DFT results

Formula  Symmetry  Theory  Remark  Magnetization M [μB per atom]
tetragonal ErFe2Si2  I4/mmm  DFT-r2SCAN  doubtful: the cell isn't fully relaxed  1.0